Simulation summary

DD-PBE0 on HSE06 geometries predicts that the hydrogen–carbon complex (H_i–C_O) in polar orthorhombic hafnia (#29) (charge 0, spin 1/2, on the O site with 3 Hf at a mean 2.10 Å, about C1 symmetry, nucleus: Hf with 6 O at 2.04 to 2.22 Å, 1 C at 2.29 Å and 1 H at 2.47 Å, 2.29 Å from the atom with the most spin) (remark: this charge is never the stable one; the electron may be partly the host's own; the isotropic part lacks core polarization) has a ¹⁷⁷Hf Fermi contact hyperfine interaction of 113 MHz and a ¹⁷⁷Hf dipolar HFC A_dip (A∥ = A_iso + 2A_dip) of 14.7 MHz.